Relaxed structures from a DFT study of an O vacancy near the interface of La-doped HfO2/SiO2 on Si(001)

They can include metastable forms and reference structures, such as a clean host or a free molecule. Learned potentials proposed many of the starting structures, and made any amorphous part.

A reaction's end (H6Hf29La4O127Si122), relaxed in r2SCAN:
288
Lattice="10.8885 0 0 0 10.8885 0 -0.2157 0.2866 38.3443" pbc="T T T"
Si 7.338 1.502 0.141
Si 6.41 6.603 0.311
Si 3.55 9.483 0.284
Si 1.636 7.019 0.45
Si 9.24 3.976 0.451
Si 4.279 4.353 0.511
Si 9.939 10.042 0.5
Si 0.676 0.967 0.599
Si 5.519 2.631 1.487
Si 5.311 8.33 1.511
Si 10.871 8.214 1.648
Si 8 5.514 1.69
Si 2.491 0.045 1.763
Si 8.24 0.098 1.793
Si 10.746 2.79 1.807
Si 2.766 5.535 1.853
Si 4.026 1.423 2.927
Si 6.72 9.602 2.95
Si 6.715 4.064 3.026
Si 9.431 6.883 2.977
Si 1.305 4.152 3.07
Si 4.076 6.992 3.099
Si 9.433 1.495 3.238
Si 1.248 9.542 3.159
Si 5.354 0.065 4.338
Si 8.075 8.239 4.348
Si 2.688 2.774 4.373
Si 5.392 5.509 4.378
Si 10.793 5.529 4.377
Si 10.806 0.063 4.488
Si 8.039 2.826 4.514
Si 2.658 8.241 4.487
Si 4.005 4.166 5.742
Si 6.762 6.858 5.75
Si 1.328 1.426 5.784
Si 6.674 1.413 5.783
Si 9.456 4.19 5.79
Si 1.267 6.86 5.78
Si 4.029 9.623 5.78
Si 9.414 9.582 5.77
Si 8.066 0.055 7.12
Si 5.337 2.803 7.13
Si 10.82 2.801 7.115
Si 2.636 5.496 7.119
Si 5.384 8.227 7.106
Si 10.799 8.241 7.126
Si 2.673 0.071 7.158
Si 8.108 5.535 7.158
Si 9.438 1.427 8.463
Si 3.999 1.45 8.517
Si 1.284 4.149 8.49
Si 6.725 4.151 8.487
Si 4.008 6.867 8.466
Si 9.463 6.897 8.511
Si 1.288 9.59 8.497
Si 6.726 9.59 8.489
Si 5.388 0.089 9.841
Si 10.825 0.102 9.833
Si 8.058 2.757 9.844
Si 5.363 5.516 9.845
Si 10.832 5.527 9.842
Si 2.614 2.787 9.864
Si 2.652 8.207 9.851
Si 8.089 8.248 9.853
Si 9.457 4.129 11.13
Si 3.992 4.137 11.191
Si 1.311 6.839 11.249
Si 6.734 6.877 11.207
Si 4.029 9.609 11.161
Si 9.448 9.645 11.17
Si 1.268 1.447 11.258
Si 6.694 1.431 11.281
Si 8.095 5.434 12.486
Si 5.386 8.283 12.54
Si 10.811 8.285 12.492
Si 2.698 10.955 12.543
Si 5.256 2.786 12.633
Si 10.762 2.845 12.589
Si 2.666 5.42 12.621
Si 8.123 10.974 12.599
Si 9.478 6.832 13.75
Si 6.693 4.152 13.9
Si 4.05 6.875 13.857
Si 1.298 9.635 13.857
Si 9.42 1.504 13.991
Si 6.761 9.613 13.954
Si 3.895 1.419 14.089
Si 1.284 4.059 14.062
Si 0.302 0.46 15.092
Si 0.22 5.854 15.128
Si 7.936 7.917 15.101
Si 2.484 8.048 15.115
Si 5.631 5.788 15.203
Si 5.609 0.305 15.282
Si 7.769 2.619 15.313
Si 1.969 2.167 15.414
O 1.348 6.96 15.565
O 6.795 6.875 15.665
O 6.691 1.452 15.757
H 5.025 5.22 16.433
O 8.874 8.38 16.364
H 10.787 10.858 16.428
O 3.193 8.57 16.493
O 10.452 5.454 16.561
O 5.034 10.493 16.643
O 8.228 3.413 16.669
O 2.007 2.339 17.084
Si 3.791 9.775 17.374
O 2.615 10.809 17.686
Si 8.901 8.317 17.965
Si 10.516 5.641 18.146
Si 8.158 3.948 18.192
Si 1.896 1.235 18.305
O 7.242 5.28 18.363
O 7.422 7.961 18.498
O 9.409 9.746 18.47
O 0.35 0.814 18.639
O 9.878 7.112 18.567
O 9.635 4.403 18.7
O 1.113 5.616 18.771
O 4.336 9.168 18.776
O 7.567 2.76 19.093
O 5.196 6.69 19.075
Si 6.816 6.611 19.189
Si 10.289 10.678 19.466
O 2.584 1.68 19.692
Si 4.29 7.849 19.741
O 5.755 0.946 19.881
O 2.809 7.239 20.002
O 3.23 4.674 20.069
Si 2.068 5.791 20.066
Si 6.581 2.263 20.268
O 0.315 9.556 20.259
O 9.355 0.574 20.49
O 5.615 3.566 20.586
O 7.288 6.652 20.734
O 2.879 9.908 20.849
O 5.114 8.458 21.02
Hf 4.764 10.582 21.061
O 0.594 3.114 21.231
Si 4.29 4.279 21.229
O 1.106 5.676 21.39
O 9.541 5.044 21.524
La 9.954 7.45 21.5
Si 1.423 9.771 21.476
Hf 2.102 1.934 21.632
O 7.422 2.101 21.653
O 8.441 9.184 21.657
Si 0.084 4.44 21.954
O 4.931 5.534 22.022
O 1.063 0.286 22.221
Hf 8.331 0.277 22.162
O 3.942 0.938 22.321
O 3.498 3.351 22.273
La 7.392 4.643 22.375
Hf 6.767 8.276 22.356
O 1.139 8.525 22.417
O 6.279 10.383 22.415
O 7.863 6.802 23.148
O 0.02 4.189 23.538
O 9.613 0.554 23.572
O 2.654 6.758 23.684
O 10.237 7.481 23.781
O 5.29 8.04 23.837
O 1.923 1.984 23.887
Hf 4.482 6.263 23.907
Hf 4 1.811 24.137
O 7.543 9.105 24.349
O 5.92 2.158 24.387
O 6.243 5.02 24.369
Hf 1.194 7.862 24.439
Hf 0.467 0.805 24.535
H 4.028 3.687 24.771
Hf 8.654 7.486 24.992
O 1.33 9.916 24.959
O 4.079 10.839 25.039
Hf 5.837 9.807 25.218
Hf -0.129 4.298 25.515
O 0.822 6.045 25.458
O 9.042 5.488 25.551
O 10.381 2.161 25.735
Hf 5.961 3.65 25.739
O 4.236 5.956 25.88
O 2.273 7.949 26.292
O 9.82 8.48 26.286
H 4.422 2.462 26.486
O 7.74 3.147 26.515
Hf 2.791 9.898 26.55
O 4.841 8.727 26.561
O 6.638 10.919 26.637
O 1.937 0.927 26.709
O 1.611 3.99 26.814
Hf 2.359 5.948 26.784
O 7.431 7.335 26.818
O 6.245 5.033 27.336
Hf 5.413 6.906 27.359
Hf 9.183 2.005 27.457
O 9.942 4.106 27.517
Hf 8.249 5.345 27.477
O 9.668 10.924 27.768
Hf 3.137 1.946 27.952
Hf 8.984 8.717 28.041
O 4.046 10.876 27.998
O 3.799 5.966 28.302
O 1.095 6.15 28.392
O 1.708 9.581 28.43
Hf 6.147 0.332 28.53
O 9.204 6.73 28.681
O -0.126 2.149 28.809
Hf 0.686 4.089 28.81
O 7.596 1.759 28.941
O 7.385 9.582 29.01
O 5.013 2.102 29.117
O 2.512 3.399 29.223
Hf 0.315 11.04 29.17
O 5.772 7.226 29.319
O 8.031 4.58 29.4
O 10.332 9.138 29.502
O 2.254 0.93 29.607
Hf 1.152 7.736 29.705
O 3.212 8.02 29.831
Hf 3.249 10.03 29.98
Hf 6.685 3.269 30.138
Hf 4.131 6.161 30.246
O 5.254 10.213 30.17
O 5.103 4.427 30.543
O -0.058 4.627 30.655
Hf 6.453 8.625 30.651
O 2.168 5.792 30.842
Hf 9.07 5.882 30.755
O 8.104 7.619 30.878
O 10.708 7.121 31
O -0.1 0.531 31.175
La 3.588 2.34 31.221
O 1.479 9.236 31.212
O 6.114 2.003 31.68
O 1.18 2.909 31.777
O 7.852 4.282 31.832
Si 1.336 4.686 31.806
O 5.104 7.434 31.763
O 3.343 10.876 31.877
La 9.763 8.926 32.014
Si 0.044 1.791 32.189
O 9.437 2.35 32.302
O 7.241 9.584 32.473
O 2.948 4.322 32.562
O 9.256 6.576 32.926
Si 8.48 3.41 33.055
O 0.66 5.258 33.15
Hf 2.278 9.681 33.073
Si 6.04 1.974 33.303
Si 4.625 7.437 33.328
O 3.088 7.916 33.375
O 4.819 3.038 33.636
O 0.521 1.321 33.691
O 5.781 0.468 33.836
Si 3.98 4.462 33.8
O 4.808 5.868 33.771
O 7.387 2.585 33.922
Si 10.141 5.635 33.862
O 0.296 9.714 33.89
Si 6.474 9.861 33.884
O 9.323 4.253 34.123
O 5.486 8.575 34.112
O 3.058 10.664 34.622
Si 0.042 11.078 34.779
O 3.261 4.459 35.218
O 7.4 9.872 35.227
O 9.421 0.533 35.261
O 10.504 6.21 35.325
Si 2.617 0.408 36.012
O 2.744 2.026 36.023
O 0.996 11.002 36.087
Si 8.244 10.815 36.237
Si 2.487 3.584 36.319
O 0.939 4.071 36.312
Si 0.087 5.419 36.649
O 7.249 0.977 37.022
O 3.474 10.647 37.241
H 6.83 7.408 37.417
O 9.043 9.959 37.368
O 9.682 4.995 37.506
O 0.961 6.479 37.48
H 0.811 1.813 37.63
O 3.125 3.935 37.743
O 8.018 3.12 38.194
O 5.078 5.753 38.19
O 2.409 8.48 38.224

A reaction's end (H6Hf29La4O127Si122), relaxed in r2SCAN:
288
Lattice="10.8885 0 0 0 10.8885 0 -0.2157 0.2866 38.3443" pbc="T T T"
Si 7.348 1.453 0.164
Si 6.386 6.536 0.315
Si 3.557 9.424 0.299
Si 9.241 3.93 0.464
Si 1.657 6.962 0.524
Si 9.94 9.985 0.53
Si 0.669 0.914 0.608
Si 4.27 4.281 0.56
Si 5.536 2.582 1.522
Si 5.317 8.278 1.524
Si 7.996 5.47 1.694
Si 10.875 8.166 1.681
Si 8.246 0.054 1.818
Si 10.753 2.748 1.815
Si 2.499 10.894 1.763
Si 2.787 5.484 1.915
Si 4.025 1.381 2.943
Si 6.724 4.027 3.048
Si 9.422 6.84 2.992
Si 6.718 9.56 2.964
Si 1.3 4.108 3.097
Si 4.093 6.958 3.134
Si 1.256 9.51 3.172
Si 9.439 1.46 3.253
Si 2.689 2.734 4.391
Si 5.405 5.474 4.404
Si 10.787 5.491 4.393
Si 8.074 8.203 4.363
Si 5.351 10.914 4.351
Si 8.047 2.793 4.532
Si 2.662 8.21 4.504
Si 10.813 10.92 4.502
Si 1.327 1.394 5.803
Si 6.671 1.382 5.791
Si 4.003 4.135 5.754
Si 9.454 4.16 5.811
Si 1.262 6.831 5.788
Si 6.766 6.829 5.771
Si 4.028 9.593 5.799
Si 9.413 9.552 5.777
Si 5.336 2.775 7.139
Si 10.82 2.774 7.128
Si 2.633 5.47 7.126
Si 5.383 8.199 7.12
Si 10.797 8.215 7.135
Si 8.065 10.916 7.126
Si 8.11 5.508 7.176
Si 2.673 10.933 7.175
Si 3.995 1.43 8.528
Si 9.432 1.404 8.468
Si 1.28 4.128 8.498
Si 6.717 4.129 8.496
Si 4.001 6.845 8.473
Si 9.46 6.877 8.524
Si 1.281 9.567 8.506
Si 6.723 9.569 8.496
Si 10.819 0.084 9.839
Si 8.052 2.736 9.846
Si 10.83 5.509 9.85
Si 5.385 10.958 9.847
Si 2.608 2.771 9.871
Si 5.355 5.497 9.851
Si 2.645 8.188 9.856
Si 8.084 8.232 9.862
Si 9.449 4.112 11.129
Si 3.98 4.127 11.197
Si 6.723 6.864 11.209
Si 4.018 9.594 11.162
Si 9.44 9.635 11.174
Si 1.26 1.433 11.264
Si 6.687 1.417 11.283
Si 1.304 6.827 11.255
Si 8.086 5.422 12.479
Si 5.37 8.271 12.541
Si 10.807 8.279 12.491
Si 2.692 10.943 12.546
Si 5.244 2.773 12.627
Si 10.752 2.834 12.591
Si 2.656 5.415 12.629
Si 8.117 10.967 12.603
Si 9.466 6.826 13.736
Si 6.677 4.145 13.884
Si 4.034 6.873 13.87
Si 1.288 9.63 13.86
Si 6.741 9.611 13.944
Si 9.409 1.5 13.997
Si 3.884 1.417 14.088
Si 1.267 4.06 14.061
Si 0.296 0.459 15.092
Si 0.201 5.858 15.125
Si 7.915 7.913 15.074
Si 2.469 8.05 15.132
Si 5.62 5.777 15.196
Si 5.599 0.307 15.279
Si 7.751 2.626 15.305
Si 1.958 2.176 15.408
O 6.787 6.864 15.648
O 1.334 6.956 15.572
O 6.683 1.452 15.754
O 8.854 8.395 16.326
H 5.024 5.203 16.429
H 10.782 10.847 16.423
O 10.405 5.471 16.548
O 3.167 8.584 16.511
O 8.192 3.459 16.643
O 5.025 10.491 16.637
O 1.999 2.378 17.07
Si 3.768 9.804 17.375
O 2.6 10.854 17.656
Si 8.853 8.361 17.927
Si 10.45 5.678 18.13
Si 8.094 3.991 18.167
Si 1.883 1.275 18.295
O 7.181 5.328 18.336
O 7.367 8.014 18.448
O 9.374 9.794 18.404
O 9.815 7.152 18.544
O 0.33 0.857 18.594
O 9.564 4.451 18.696
O 1.039 5.674 18.764
O 4.302 9.229 18.794
O 7.494 2.784 19.036
O 5.145 6.761 19.077
Si 6.765 6.669 19.156
Si 10.244 10.732 19.405
O 2.561 1.72 19.683
Si 4.229 7.908 19.757
O 5.582 1.093 19.879
O 3.229 4.783 19.934
Si 2.028 5.848 20.029
O 2.734 7.316 19.984
Si 6.504 2.349 20.234
O 0.249 9.614 20.223
O 9.289 0.64 20.398
O 5.63 3.725 20.531
O 7.259 6.718 20.696
O 2.788 9.992 20.813
Si 4.26 4.398 21.126
O 5.016 8.51 21.059
Hf 4.681 10.658 21.063
O 0.58 3.124 21.27
O 1.108 5.69 21.384
La 9.939 7.458 21.429
Si 1.339 9.857 21.446
Hf 2.144 1.987 21.649
O 7.356 2.158 21.608
O 9.524 5.048 21.568
O 8.469 9.204 21.595
Si 0.079 4.46 21.976
O 4.838 5.658 21.97
Hf 8.286 0.318 22.071
O 3.47 3.436 22.11
O 0.965 0.36 22.205
O 6.315 10.43 22.212
Hf 6.757 8.351 22.297
La 7.313 4.691 22.352
O 1.052 8.633 22.413
O 3.856 0.863 22.464
O 7.816 6.827 23.112
O 9.508 0.68 23.529
O 0.061 4.236 23.572
O 2.672 7.009 23.739
O 10.248 7.412 23.698
O 1.928 2.039 23.831
Hf 4.465 6.322 23.892
O 5.395 8.033 23.9
H 2.944 4.26 23.981
O 7.624 9.199 24.19
O 6.068 4.949 24.327
Hf 0.4 0.877 24.38
O 5.572 2.258 24.404
Hf 1.13 8.009 24.433
Hf 3.834 1.408 24.46
H 3.201 4.294 24.687
Hf 8.666 7.501 24.889
O 1.39 10.099 24.962
O 4.419 10.482 25.068
O 0.794 6.15 25.429
Hf -0.119 4.384 25.538
Hf 6.101 9.381 25.494
O 9.014 5.546 25.629
O 10.523 2.221 25.755
Hf 6.082 3.556 25.8
O 4.175 5.989 25.876
O 9.772 8.675 26.088
O 2.688 1.14 26.317
O 2.138 8.064 26.322
O 7.788 2.85 26.432
O 7.068 7.647 26.362
Hf 2.97 9.895 26.569
O 1.56 4.154 26.814
Hf 2.312 6.079 26.761
O 4.654 8.631 26.808
O 7.107 10.384 27.009
O 6.453 5.084 27.278
Hf 5.383 6.819 27.366
Hf 9.328 2.097 27.496
O 9.977 4.164 27.626
Hf 8.401 5.475 27.611
O 9.879 11.062 27.734
Hf 3.653 2.041 27.839
Hf 8.927 9.17 27.817
O 4.276 10.913 28.05
O 3.766 5.93 28.31
O 8.987 7.161 28.315
O 1.06 6.226 28.413
O 1.824 9.734 28.384
Hf 6.362 0.291 28.746
O 0.07 2.217 28.853
Hf 0.921 4.128 28.877
O 7.784 1.822 29.051
O 2.723 3.31 29.062
O 5.24 2.081 29.249
Hf 0.452 0.258 29.303
O 5.769 7.219 29.317
O 10.351 9.255 29.37
O 8.1 4.74 29.546
O 7.659 9.725 29.468
Hf 1.045 7.898 29.552
O 2.366 0.92 29.701
O 3.089 7.959 29.924
Hf 3.324 10.02 29.984
Hf 4.105 6.125 30.24
O 5.329 10.128 30.221
Hf 6.806 3.304 30.251
O 5.181 4.435 30.572
O -0.067 4.538 30.73
O 2.235 5.295 30.699
Hf 6.51 8.517 30.716
O -0.14 7.133 30.91
O 8.13 7.459 30.932
Hf 9.154 5.786 31.037
O 1.407 9.388 31.12
O 10.683 0.554 31.234
La 3.651 2.353 31.211
O 6.194 2.011 31.765
O 1.209 2.795 31.82
O 5.093 7.35 31.788
Si 1.338 4.523 31.863
La 9.729 9.008 31.864
O 3.425 10.804 31.898
O 7.896 4.25 32
Si 0.043 1.746 32.297
O 9.476 2.358 32.506
O 7.251 9.469 32.553
O 2.923 4.235 32.712
O 9.347 6.56 33.019
Hf 2.262 9.65 33.028
O 0.654 5.161 33.178
Si 8.494 3.388 33.252
Si 4.576 7.385 33.34
O 3.033 7.859 33.296
Si 6.066 1.937 33.385
O 4.845 2.995 33.708
O 0.556 1.225 33.758
O 4.761 5.836 33.843
O 0.254 9.634 33.836
O 5.808 0.415 33.868
Si 3.984 4.4 33.907
Si 6.452 9.785 33.937
Si 10.202 5.61 33.973
O 7.388 2.549 34.073
O 5.408 8.537 34.134
O 9.313 4.281 34.298
O 3.021 10.579 34.613
Si 0.026 10.95 34.797
O 9.402 0.417 35.265
O 7.348 9.782 35.3
O 3.333 4.375 35.36
O 10.629 6.201 35.399
Si 2.593 0.304 36.02
O 2.706 1.925 36.051
O 0.979 10.853 36.105
O 0.954 3.994 36.349
Si 8.228 10.732 36.272
Si 2.494 3.481 36.397
Si 0.133 5.351 36.717
O 7.255 0.921 37.048
O 3.476 10.551 37.232
H 6.792 7.333 37.411
O 9.036 9.89 37.404
O 9.687 4.947 37.514
H 0.769 1.732 37.618
O 1.013 6.364 37.584
O 3.091 3.796 37.848
O 8.022 3.072 38.204
O 5.046 5.685 38.206
O 2.412 8.418 38.263

A reaction's end (H6Hf29La4O127Si122), relaxed in r2SCAN:
288
Lattice="10.8885 0 0 0 10.8885 0 -0.2157 0.2866 38.3443" pbc="T T T"
Si 7.344 1.467 0.162
Si 6.379 6.546 0.307
Si 3.554 9.444 0.288
Si 9.241 3.942 0.458
Si 1.658 6.979 0.522
Si 9.94 10.003 0.523
Si 0.669 0.932 0.602
Si 4.263 4.293 0.562
Si 5.533 2.594 1.519
Si 5.313 8.293 1.515
Si 7.993 5.483 1.685
Si 10.872 8.182 1.675
Si 2.496 0.02 1.757
Si 8.245 0.067 1.813
Si 10.751 2.761 1.813
Si 2.784 5.501 1.916
Si 4.023 1.393 2.939
Si 6.723 4.039 3.042
Si 9.419 6.852 2.984
Si 6.716 9.571 2.956
Si 1.297 4.121 3.094
Si 4.093 6.973 3.131
Si 9.437 1.472 3.249
Si 1.254 9.523 3.167
Si 5.348 0.035 4.345
Si 2.685 2.744 4.386
Si 5.403 5.485 4.398
Si 10.782 5.503 4.387
Si 8.07 8.213 4.355
Si 10.81 0.042 4.496
Si 8.043 2.803 4.527
Si 2.658 8.222 4.499
Si 4 4.145 5.747
Si 1.324 1.404 5.797
Si 6.667 1.391 5.784
Si 9.45 4.17 5.805
Si 1.259 6.841 5.782
Si 6.763 6.838 5.766
Si 4.025 9.604 5.794
Si 9.41 9.561 5.77
Si 5.331 2.783 7.132
Si 10.816 2.782 7.122
Si 2.628 5.478 7.119
Si 5.379 8.207 7.113
Si 10.792 8.223 7.128
Si 8.06 10.923 7.119
Si 2.668 0.053 7.169
Si 8.105 5.516 7.171
Si 3.99 1.438 8.522
Si 9.427 1.41 8.461
Si 1.275 4.135 8.491
Si 6.713 4.135 8.488
Si 3.997 6.852 8.466
Si 9.456 6.884 8.517
Si 1.276 9.575 8.498
Si 6.718 9.576 8.489
Si 5.379 0.075 9.84
Si 10.813 0.09 9.831
Si 8.046 2.741 9.838
Si 5.349 5.502 9.843
Si 10.824 5.514 9.843
Si 2.639 8.193 9.848
Si 2.602 2.777 9.865
Si 8.077 8.237 9.855
Si 9.443 4.115 11.12
Si 3.974 4.132 11.19
Si 1.298 6.832 11.247
Si 6.716 6.867 11.201
Si 4.012 9.599 11.155
Si 9.434 9.64 11.166
Si 1.252 1.438 11.256
Si 6.68 1.421 11.276
Si 8.078 5.422 12.47
Si 5.362 8.273 12.532
Si 10.798 8.281 12.483
Si 2.683 10.947 12.538
Si 5.236 2.776 12.62
Si 10.743 2.837 12.583
Si 2.648 5.419 12.622
Si 8.11 10.97 12.594
Si 9.458 6.826 13.726
Si 6.669 4.146 13.878
Si 4.024 6.878 13.863
Si 1.279 9.632 13.851
Si 6.736 9.61 13.933
Si 9.401 1.502 13.989
Si 3.874 1.419 14.08
Si 1.259 4.063 14.053
Si 0.288 0.461 15.084
Si 0.191 5.858 15.118
Si 7.906 7.909 15.063
Si 2.456 8.052 15.125
Si 5.61 5.777 15.187
Si 5.589 0.303 15.263
Si 7.739 2.622 15.296
Si 1.947 2.179 15.401
O 6.776 6.864 15.639
O 1.322 6.958 15.565
O 6.671 1.448 15.74
O 8.848 8.381 16.316
H 5.012 5.204 16.419
H 10.779 10.85 16.416
O 10.398 5.468 16.541
O 3.144 8.591 16.509
O 8.171 3.441 16.645
O 5.018 10.484 16.62
O 1.976 2.381 17.063
Si 3.761 9.808 17.365
O 2.607 10.868 17.66
Si 8.843 8.349 17.916
Si 10.438 5.666 18.125
Si 8.077 3.98 18.165
Si 1.871 1.282 18.291
O 7.164 5.318 18.328
O 7.355 8.002 18.434
O 9.358 9.788 18.384
O 9.806 7.143 18.538
O 0.324 0.844 18.597
O 9.55 4.436 18.68
O 1.024 5.646 18.766
O 4.304 9.225 18.78
O 5.124 6.75 19.048
O 7.48 2.789 19.056
Si 6.744 6.661 19.14
Si 10.22 10.725 19.392
O 2.543 1.747 19.676
Si 4.208 7.892 19.731
O 5.58 1.06 19.845
O 3.216 4.779 19.971
Si 2.009 5.838 20.033
O 2.711 7.307 19.954
Si 6.475 2.327 20.231
O 0.207 9.6 20.221
O 9.255 0.638 20.373
O 5.576 3.673 20.541
O 7.223 6.712 20.682
O 2.756 9.992 20.733
O 4.98 8.486 21.044
Hf 4.65 10.629 21.007
O 0.535 3.133 21.236
Si 4.235 4.37 21.165
O 1.087 5.694 21.387
La 9.933 7.47 21.426
Si 1.33 9.854 21.412
O 9.505 5.074 21.48
O 8.432 9.189 21.549
Hf 2.099 2.012 21.633
O 7.312 2.133 21.618
Si 0.036 4.468 21.943
Hf 8.244 0.288 22.037
O 4.884 5.611 21.986
O 0.947 0.353 22.174
O 3.408 3.459 22.172
O 6.273 10.406 22.184
La 7.341 4.687 22.327
Hf 6.734 8.325 22.275
O 3.801 0.838 22.403
O 1.103 8.618 22.38
O 7.85 6.827 23.081
O 9.455 0.637 23.504
O -0.071 4.227 23.533
O 2.718 6.921 23.687
O 10.275 7.45 23.698
O 1.831 2.031 23.826
Hf 4.51 6.258 23.898
O 5.4 7.974 23.883
O 7.594 9.192 24.154
Hf 0.326 0.834 24.37
Hf 3.667 1.267 24.4
O 6.173 4.888 24.353
Hf 1.199 7.961 24.381
O 5.161 2.396 24.596
Hf 8.677 7.524 24.877
O 1.421 10.096 24.933
O 4.399 10.399 25.042
O 0.839 6.096 25.357
Hf 10.738 4.374 25.512
Hf 6.092 9.339 25.488
O 9.046 5.601 25.646
O 10.506 2.194 25.733
Hf 6.037 3.599 25.897
O 4.182 5.852 25.855
O 9.717 8.729 26.082
O 2.755 1.128 26.335
O 7.827 2.914 26.276
O 7.046 7.58 26.322
O 2.144 8.013 26.283
Hf 2.965 9.843 26.584
O 1.509 4.128 26.804
Hf 2.313 6.013 26.751
O 4.632 8.568 26.771
H 4.33 3.493 26.945
O 7.096 10.325 26.985
H 5.526 1.669 27.123
O 6.46 5.065 27.356
Hf 5.37 6.798 27.374
Hf 9.272 2.12 27.461
O 9.939 4.16 27.6
Hf 8.41 5.519 27.619
O 9.846 11.087 27.73
Hf 8.897 9.208 27.827
Hf 3.65 1.969 27.954
O 4.218 10.767 28.114
O 3.758 5.942 28.306
O 8.996 7.2 28.322
O 1.061 6.213 28.404
O 1.764 9.718 28.355
Hf 6.284 0.346 28.684
O 0.017 2.222 28.836
Hf 0.883 4.102 28.861
O 7.701 1.907 28.952
O 2.686 3.355 29.119
Hf 0.429 0.268 29.275
O 5.775 7.266 29.292
O 5.157 2.05 29.43
O 10.326 9.286 29.386
O 7.625 9.789 29.446
Hf 1.033 7.904 29.536
O 2.38 0.949 29.588
O 8.121 4.769 29.559
O 3.085 7.988 29.867
Hf 3.312 10.027 29.978
Hf 4.1 6.164 30.243
Hf 6.793 3.343 30.285
O 5.312 10.172 30.256
O 5.197 4.487 30.58
O -0.034 4.591 30.719
Hf 6.506 8.575 30.695
O 2.273 5.439 30.812
O -0.154 7.17 30.909
O 8.122 7.492 30.93
Hf 9.155 5.825 31.042
O 1.411 9.4 31.103
O 10.707 0.588 31.221
La 3.641 2.345 31.285
O 6.237 2.061 31.811
O 1.197 2.839 31.811
O 5.079 7.404 31.77
Si 1.351 4.575 31.878
La 9.718 9.04 31.86
O 3.368 10.869 31.886
O 7.899 4.287 32.016
Si 0.041 1.783 32.286
O 9.465 2.381 32.492
O 7.254 9.511 32.547
O 2.905 4.212 32.762
O 9.342 6.6 33.028
Hf 2.237 9.685 33.023
O 0.656 5.21 33.186
Si 8.503 3.417 33.26
Si 4.568 7.428 33.323
O 3.025 7.906 33.292
Si 6.091 1.979 33.423
O 4.87 3.037 33.74
O 0.549 1.264 33.752
O 4.746 5.877 33.82
O 0.244 9.672 33.833
O 5.816 0.453 33.886
Si 3.989 4.433 33.926
Si 6.455 9.817 33.932
Si 10.203 5.651 33.977
O 7.414 2.586 34.114
O 5.406 8.574 34.121
O 9.334 4.309 34.297
O 3.017 10.611 34.602
Si 0.02 10.991 34.794
O 9.397 0.452 35.268
O 7.354 9.8 35.294
O 3.367 4.419 35.393
O 10.622 6.239 35.408
Si 2.594 0.336 36.009
O 2.716 1.957 36.038
O 0.978 10.892 36.097
O 0.962 4.023 36.325
Si 8.226 10.753 36.269
Si 2.501 3.51 36.396
Si 0.134 5.371 36.712
O 7.246 0.934 37.047
O 3.47 10.575 37.224
H 6.784 7.34 37.402
O 9.037 9.91 37.398
O 9.692 4.952 37.508
H 0.773 1.758 37.616
O 1.016 6.374 37.588
O 3.07 3.805 37.864
O 8.021 3.084 38.201
O 5.037 5.695 38.202
O 2.408 8.437 38.256
